First-principles data

[HSE06 + transition-state theory with a kT/h prefactor] a regular O atom near the interface of amorphous Al2O3 on ZnO(11-20), 1.3 Å into the amorphous Al2O3 from interface 2, total charge +1, reaction: O-H → H on another O, sought towards the channel's middle (remark: one path at one site in one model; not checked against measurements): decadic logarithm of the ZPVE-corrected rate constant of the reverse reaction in s⁻¹ at 125 °C = 7.9, decadic logarithm of the ZPVE-corrected rate constant of the reverse reaction in s⁻¹ at 400 °C = 10.2
[r2SCAN] 4H-SiC (P63mc), P on C's site next to interstitial O, 4H polytype, charge -1, Cs symmetry, local vibrational mode: the only one found about its light atoms, mainly a stretch of Si-O (remark: the structure may be metastable in r2SCAN): fractional contribution of the defect's oxygen atom to the kinetic energy of the mode = 0.43, mode kinetic energy fraction on the top contributor of 3 nearby C atoms = 0.18, squared amplitude of the normalized mass-weighted eigenvector on a Si atom 1.65 Å from the defect O = 0.09, normalized kinetic energy distribution (KED) weight of the C atom contributing 2nd most to the mode out of 3 nearby = 0.09, normalised kinetic energy distribution (KED) weight of the C atom contributing 3rd most to the mode out of 3 nearby = 0.08, angle between the c axis and the displacement of the defect O atom = 81 degrees
[PBEsol + dilute-defect thermodynamics] Ta₂Si (ditantalum silicide) (No. 140), Si-rich by 0.2 at.% (remark: the same calculation in r2SCAN missed its lab check on diffusion in compounds; a lower path may exist): total effective activation energy Q_c for diffusion parallel to the c axis by the Si antisite/vacancy defect pair at 300 °C, sum of formation and migration terms = 4.56 eV
[LAK on r2SCAN geometries] amorphous InGaZnO_x (In/Ga/Zn molar ratio 1/1/4), H atom (neighbours Zn at 1.80 Å (which has 3 O), Zn at 1.87 Å (4 O); nearest O at 2.13 and 2.31 Å) with the most spin in its sphere at an O vacancy holding two H (charge +1; as two H on metals; the missing O was bonded to 2 In and 2 Zn; nearest metals Zn at 2.0 Å, In at 2.0 Å, Zn at 2.2 Å, In at 2.9 Å and Ga at 3.0 Å) (remark: a learned potential made the glass; the structure isn't a minimum in HSE06; this form is never the stable one in HSE06): ¹H isotropic hyperfine parameter a = 720 MHz, smallest-magnitude principal value of the ¹H hyperfine tensor = 717 MHz, ¹H A-tensor principal value (middle by absolute value) = 721 MHz, ¹H A-tensor principal value (largest by absolute value) = 723 MHz
[r2SCAN+rVV10//rev-vdW-DF2] the reaction MoO* → Mo* + O* on Si-terminated tetragonal MoSi2(112) (remark: the same calculation in rev-vdW-DF2 missed its lab check; the saddle has no imaginary mode on a rigid slab; a much lower path may exist): E_a from the adsorbed reactant = 1.24 eV
[ωB97M-V/SMD//B3LYP-D4 with 12 explicit outer waters] [Sr(C₂H₄O₇P₂)(H₂O)₅]²⁻ in aqueous solution, square antiprismatic, singlet, ligand bound by 1 alcohol OH and 2 phosphoryl O, protonated at coordinated alcohol O; ligand, in any protonation state: 1-hydroxyethane-1,1-diphosphonate: combined IAO charge of all outer-sphere H2O molecules = -0.65 e
[transition-state theory on r2SCAN+rVV10] amorphous SiO₂ with 4.1 OH/nm², reaction [C2H2N3]* + Hf(NMe2)4 → NMe2* + [C2H2N3]Hf(NMe2)3 (Hf(NMe2)4 = tetrakis(dimethylamido)hafnium) at a full inhibitor layer of 1,2,4-triazole (bound by triazole + OH* → C2H2N3* + H2O; 3.4 per nm²), surface cell area 1.45 nm², p = 10 Pa (remark: not checked against measurements; from a constrained structure, not a true saddle; one patch of a glass that a learned potential made; the slab has a lower form; with estimated vibrations): Arrhenius activation energy of the reaction from the adsorbed state at 250 °C = 0.81 eV, log10 of the prefactor of the reaction from the adsorbed state in s⁻¹ at 250 °C = 13.1, log10 of the first-order rate constant for reaction of the adsorbed species, in s⁻¹, at 250 °C = 5.3, base-10 logarithm of the reverse rate coefficient in s⁻¹ at 250 °C = -1.5, log10 of the reaction probability per impingement at T = 250 °C = -7.0
[r2SCAN] interfacial N at coincident Ru(0001)/3C-SiC(111) (Si-terminated), area per solute 0.76 nm², supercell with 4:3 surface cells, rotation angle 30°, in-plane strains in SiC of 1.4% and 1.4% (remark: not checked against measurements; an idealized interface, with no sites tried inside the SiC): lowest segregation energy, referenced to an interstitial site in bulk Ru (negative values favour segregation) = -1.92 eV